First-principles data

r2SCAN run on monoclinic K2B2S3O13 (C2) finished: average volume per atom = 13.5 Å³/atom
r2SCAN run on tetragonal H4P4O12 (I-4) finished: magnetization M = 0.00 μB/atom
r2SCAN run on Sr2CuAlO4 (P4/mmm) finished: average volume per atom = 13.6 Å³/atom
PBE run on La2TmMg (P4/mmm) finished: calculated density = 6.02 g/cm3, total density of states (TDOS) at EF = 1.29 per eV per atom
r2SCAN run on Co7Si (Im-3m) finished: average volume per atom = 10.9 Å³/atom
r²SCAN linear response, Monte Carlo run on tetragonal Sr2CrOsO6 (I4/m), transition: Curie finished: TC from linear-response Jij = 566 K; vs expt.: Sr2CrOsO6 (R-3): Curie temperature = 725 K
r²SCAN+U run on rhombohedral MnMo2O7 (R-3) finished: calculated density = 3.04 g/cm3
r2SCAN run on tetragonal YNi2BP2 (I4/mmm) finished: average volume per atom = 13.8 Å³/atom